{"formula": "Mn2Ni2OF6", "sg": "Fd-3m", "xc": "PBE+U", "ΔH_f [eV per atom]": -2.40}
{"formula": "TaMoN2", "sg": "P-6m2", "xc": "PBEsol", "remark": "without LO-TO splitting", "highest-frequency Γ mode without LO–TO splitting [1/cm]": 586}
{"formula": "In4P3Cl3", "sg": "P-1", "case": "+1% biaxial strain in the (001) plane", "xc": "PBE+D3(BJ)", "length of lattice vector a [Å]": 4.188, "unit cell dimension b [Å]": 6.870, "lattice constant c [Å]": 8.669, "density [g/cm3]": 4.396, "mean nearest-neighbour distance [Å]": 2.551, "min. Cl–1NN distance [Å]": 2.630}
{"formula": "Ce3In", "sg": "Pm-3m", "case": "(110) in-plane biaxial strain of +0.75%", "xc": "PBEsol", "V/N [Å³ per atom]": 26.2}